Computed values

Mo(110)-(2×1)-O (θ = 1/2, 3-fold hollow sites), surface Mo atom (bonded to 2 O, H and 10 Mo; 1.1 Å below the adsorbate-free surface's top heavy atom; one of 3 alike) beside reacted trisilylamine (split into H6NSi3 (on Mo and O) and 3 × H (on Mo)), coverage 0.89 × 10¹⁴ cm⁻² / PBEsol ΔSCF on r2SCAN+rVV10 geometries (remark: its lab check passed, but had no case like this; other products may be lower) / core-level Mo 3d5/2 binding energy (from the Fermi level, calibrated to one measured line): 228.25 eV / core-level Mo 3d5/2 binding-energy shift (relative to the substrate's own line): 0.35 eV
(21$\bar{3}$1) twin grain boundary in WC-structured TaN / PBEsol + Landauer transport (remark: the same calculation in r2SCAN missed its lab check on pure metals' clean boundaries; sensitive to the cell, as the crystal has few channels) / specific resistance: 31.2 fΩ m² / mean electron reflection probability: 58.1 % / Landauer conductance per area: 0.01862 ×10¹⁵ S/m²
TiN in Fm$\bar{3}$m, cubic, interstitial Si (Si$_{\mathrm{i}}$) / DFT (r2SCAN) / Bader charge of Si: 2.98 e / magnetic moment of Si: 0.0 μB / relaxation volume: 18.1 Å³ / shortest Si-N distance: 1.72 Å
clean Cu(111), reaction [C5H7O2]* + Zr(NMe2)4 → NMe2* + [C5H7O2]Zr(NMe2)3* (Zr(NMe2)4 = tetrakis(dimethylamido)zirconium) at a full inhibitor layer of acetylacetone (enol) (bound by Hacac → C5H7O2* + ½ H2; 2.7 per nm²), less one molecule per cell,, supercell area 1.48 nm², p$_{gas}$ = 10 Pa / transition-state theory on rev-vdW-DF2//r2SCAN+rVV10 (remark: not checked against measurements; a product has no bond to the surface, and might desorb; from a constrained structure, not a true saddle; with estimated vibrations) / log10 of the reverse rate constant in s⁻¹ (250 °C): 5.6
O vacancy near the interface, SiO$_2$ on Si$_3$N$_4$, a-Si$_3$N$_4$ side, 0.4 Å from interface 2, site with 2 Si nearest neighbors / hybrid DFT (HSE06) (remark: one site in one model; a metastable level; this method missed its lab check) / transition level above valence band of amorphous Si3N4 (+2/+1): 1.17 eV / transition level below conduction band of amorphous Si3N4 (+2/+1): 3.28 eV / transition level above valence band of amorphous SiO2 (+2/+1): 3.50 eV / transition level below conduction band of amorphous SiO2 (+2/+1): 3.98 eV
fluorinated rutile TiO2(110), with 5.2 terminal F and 5.2 bridging F per nm², etch step *TiF2 + HF(g) → *TiF2-F + H (on 1 O) (HF splitting its H-F bond), at a site where one Ti atom starts bonded to O at 1.86, O at 1.90, O at 1.90, O at 2.02, F at 1.97, F at 1.97 Å, 1.15 nm² cell / transition-state theory on ωB97M-V//r2SCAN+rVV10 (remark: not checked against measurements; sensitive to the slab's thickness; the surface is metastable, as it has a lower form) / log10 of the rate of crossing the barrier in s⁻¹ (from the gas at 1 Torr, per free site, 25 °C): -15.0 / log10 of the rate of crossing the barrier in s⁻¹ (from the gas at 1 Torr, per free site, 250 °C): -7.7 / log10 of the rate of crossing the barrier in s⁻¹ (from the gas at 1 Torr, per free site, 600 °C): -3.8 / log10 of the rate constant of crossing the barrier in s⁻¹ (from the adsorbed state, 25 °C): -9.2 / log10 of the rate constant of crossing the barrier in s⁻¹ (from the adsorbed state, 250 °C): -0.4
dissociation of C$_2$H$_5$NO$_2$ into H⁺ and C$_2$H$_4$NO$_2$⁻ in aqueous solution, ligand, in any protonation state: glycinate / PBE0-D3(BJ)/SMD//B3LYP-D4 with 12 explicit outer waters (remark: the method's mean absolute error on like measurements is 1.6 log units) / pKa at 25 °C: 8.1
an isolated pair of neutral C and Ru atoms, lowest electronic state found, relative to the separate atoms / scalar-relativistic MP2 (remark: not checked against measurements; far from CCSD(T), as second order isn't enough) / interaction energy (1.3 Å apart): -3.768 eV / interaction energy (1.4 Å apart): -6.523 eV